Computed values

| Crystal | Symmetry | Method | ΔEf [eV per atom] |
|---|---|---|---|
| CrTeI | P21/m, monoclinic | r²SCAN+rVV10 | -0.54 |
| VPdSb2 | P-3m1, trigonal | r²SCAN+rVV10 | -0.28 |
| W2RuSi3 | Pma2, orthorhombic | DFT-r2SCAN | -0.29 |
| Y2RuO5 | P21/c, monoclinic | DFT-r2SCAN | -2.84 |